Simulation summary

rhombohedral InSbSeTe₂ (space group R3m) was studied in rev-vdW-DF2, where its cell length a equals 4.217 Å, its c-axis lattice parameter equals 29.31 Å, its density ρ equals 6.300 g/cm³ and its nearest-neighbor distance averaged over all atoms equals 2.950 Å.